Calculated properties

AlN (aluminum nitride) [#186], recoil event initiated on the nitrogen sublattice, wurtzite structure, bonded to 4 Al, 192-atom cell at 0 K, kicked along [-0.37 1 -0.63 0.32], 20° from pointing at a bonded neighbour, on a line that passes 0.7 Å from the Al atom 1.8 Å ahead, one trajectory after a recoil of 39.1 eV | r²SCAN molecular dynamics | kinetic energy of the primary knock-on atom at 26.28 fs 0.90 eV | kinetic energy of the primary knock-on atom at 38.49 fs 0.17 eV | kinetic energy of the primary knock-on atom at 58.23 fs 0.28 eV | kinetic energy of the primary knock-on atom at 88.74 fs 0.50 eV | kinetic energy of the primary knock-on atom at 129.55 fs 0.20 eV | kinetic energy of the primary knock-on atom at 196.36 fs 0.51 eV
interstitial H in amorphous Ga-Zn oxide (Ga:Zn = 2:1), 168-atom sample no. 5 | HISS + transition-state theory with r²SCAN prefactors (remark: a learned potential made the glass; the activation energy is too high, to judge by measurements) | log10 D (cm²/s) at 100 °C, q = +1 -17.9 | log10 D (cm²/s) at 200 °C, q = +1 -14.4 | log10 D (cm²/s) at 300 °C, q = +1 -12.2 | log10 D (cm²/s) at 400 °C, q = +1 -10.7